Calculated properties

With r2SCAN with half a core hole, we obtain for a random O atom in amorphous In-Ga-Zn-O (In:Ga:Zn = 5:1:3) (defect-free) (remark: such values missed their lab check; a learned potential made the glass) a normalized first moment of the O K-edge absorption spectrum over 528–548 eV (1 eV broadening, calibrated to the measured ZnO peak, 48-site average) of 538.63 eV, an O K-edge XANES centroid energy (min. of 48 sites, range 528–548 eV, broadening 1 eV, calibrated to the expt. ZnO peak) of 537.92 eV, a centre of gravity of the oxygen K-edge X-ray absorption from 528 to 548 eV, with 1 eV broadening and the energy scale set by the measured ZnO peak, largest of 48 site values of 539.29 eV, a site-to-site variation (1σ) in the O K-edge XAS centroid energy across 48 sites of 0.28 eV and an E_centroid (O K-edge XAS, 528–548 eV, 1 eV broadening, calibrated to expt. ZnO peak, avg. of the 6 sites bonded to 2 In + 1 Ga) of 538.76 eV.
Calculations on the O atom (of those within 4 Å) whose 1s level changes most at an O vacancy (charge +2) in amorphous In-Ga-Zn-O (In:Ga:Zn = 1:3:2) with r2SCAN with half a core hole (remark: such values missed their lab check; a learned potential made the glass; some sites include a lasting rearrangement of the glass) yield a centre of gravity of the oxygen K-edge X-ray absorption from 528 to 548 eV, with 1 eV broadening and the energy scale set by the measured ZnO peak, largest of 33 site values of 539.51 eV, a site-to-site variation (1σ) in the O K-edge XAS centroid energy across 33 sites of 0.28 eV, an E_centroid (O K-edge XAS, 528–548 eV, 1 eV broadening, calibrated to expt. ZnO peak, avg. of the 5 sites bonded to 1 In + 2 Ga) of 538.83 eV and a center of gravity of the O K-edge absorption from 528 to 548 eV (mean of the 6 sites coordinated to 1 In, 2 Ga and 1 Zn, with 1 eV broadening, energy scale calibrated to the measured ZnO peak) of 538.84 eV.